[r²SCAN+rVV10] (2,4-dimethylpentadienyl)(ethylcyclopentadienyl)ruthenium adsorbed on bare α-MoO3(010), molecular adsorption, coverage 0.77 nm⁻² (remark: electrons probably enter the slab's conduction band, so it's sensitive to the cell and method): minimum Ru-O distance between adsorbate Ru and surface O = 2.02 Å, largest Ru-C bond length change upon adsorption = 0.113 Å, largest-magnitude change in C-C bond length on adsorption (signed) = -0.038 Å
[HISS + transition-state theory with r²SCAN prefactors] interstitial H in amorphous InGaZnO4 (cooled at 3 K/ps), mean over samples (remark: a learned potential made the glass; the activation energy is too high, to judge by measurements): Ea of defect diffusion in charge state +1, 100–400 °C = 1.30 eV
[RPBE] Si at the Cu(111)/TiN(111) coincidence interface with Ti-terminated TiN, area per solute 0.66 nm², supercell with 4:3 surface cells, rotation angle 30°, in-plane strains in TiN of -2.4% and -2.4% (remark: the same calculation in r2SCAN missed its lab check; an idealized interface, with no sites tried inside the TiN; the conductor would break within itself first): solute-induced change in the work of separation per solute atom in the Rice-Wang model, solute on the Cu side after fracture (negative = embrittling) = 0.25 eV
[ωB97M-V//ωB97X-D3(BJ)] post-reaction complex for the gas-phase silyl transfer AlH(CH3)2 + Si2Cl6 → AlH(SiCl3)(CH3) + SiCl3CH3, multiplicity = 1 (remark: not checked against measurements): enthalpy minus the summed enthalpies of the isolated reactants, all at 298 K = -78.0 kJ/mol
[ωB97M-V//PBE0-D3(BJ)] gas-phase reaction SiCl3(OSiH3) → SiCl3 + OSiH3 (remark: not checked against measurements): enthalpy of bond dissociation at 298 K = 561.6 kJ/mol, free energy change ΔG for the reaction at 298 K, 1 bar = 512 kJ/mol, free energy change ΔG for the reaction at 500 K, 1 bar = 475 kJ/mol, free energy change ΔG for the reaction at 700 K, 1 bar = 439 kJ/mol
[PBEsol (partly with r²SCAN force constants) + T-matrix and Boltzmann transport] AlAs, C_Al, 1 × 10²⁰ cm⁻³ neutral defects, each with 1 unpaired spin (remark: the same calculation in r2SCAN missed its lab check; leaves out scattering by the defect's spin or reorientation; the change in the bonds probably reaches beyond the atoms calculated; from a small supercell, whose images affect the defect strongly): average inverse relaxation time for phonon-defect scattering at 0.5 THz (mass term only) = 0.00078 ns⁻¹, average inverse relaxation time for phonon-defect scattering at 1 THz (mass term only) = 0.014 ns⁻¹, average inverse relaxation time for phonon-defect scattering at 1.5 THz (mass term only) = 0.088 ns⁻¹, average inverse relaxation time for phonon-defect scattering at 2 THz (mass term only) = 0.47 ns⁻¹, average inverse relaxation time for phonon-defect scattering at 3 THz (mass term only) = 3.9 ns⁻¹, average inverse relaxation time for phonon-defect scattering at 4 THz (mass term only) = 4.8 ns⁻¹
[B2GP-PLYP-D3(BJ)//ωB97X-D3(BJ)] gaseous Cr(OH)⁻, quintet, anion of: hydroxochromium: ΔE_elec (septet minus quintet) = 0.27 eV
[scalar-relativistic r²SCAN] two-atom system of uncharged Na and Si in free space, for the lowest-energy unrestricted determinant found: 2M_S at R = 0.8 Å = 3, 2M_S at R = 0.9 Å = 3, 2M_S at R = 1 Å = 3, 2M_S at R = 1.1 Å = 3, 2M_S at R = 1.2 Å = 3, 2M_S at R = 1.3 Å = 3